When arsenic replacing aluminum (As_Al) in sapphire (Al2O3) (charge -3, spin 1/2, about C1 symmetry, nucleus: Al with 6 O at 1.85 to 2.02 Å, 2.67 Å from the atom with the most spin) is calculated with HSE06 (remark: this charge is never the stable one; the isotropic part lacks core polarization), the principal ²⁷Al hyperfine value (smallest in size) is 12.8 MHz, the principal ²⁷Al hyperfine value (middle in size) is 12.9 MHz and the principal ²⁷Al hyperfine value (largest in size) is 27.8 MHz. When Al on N's site in wurtzite AlN [P63mc] (charge +1, spin 3/2, about C3v symmetry, nucleus: Al with 4 Al at 2.37 to 2.39 Å, part of the defect and with the most spin) is calculated with HSE06 (remark: the isotropic part lacks core polarization), the principal ²⁷Al hyperfine value (smallest in size) is 61.4 MHz, the principal ²⁷Al hyperfine value (middle in size) is 63.4 MHz and the principal ²⁷Al hyperfine value (largest in size) is 63.4 MHz.